DFT results

formula & symmetry & case & theory & surface energy [J/m2] \\
\hline
ordered CsBa$_{0.5}$Ca$_{0.5}$H$_3$ & No. 225 & (210)-oriented surface & r2SCAN & 0.40 \\